Calculated properties

GGA-PBE gives Ho2InNi2 (P4/mbm, No. 127) an E_form of -0.53 eV atom⁻¹.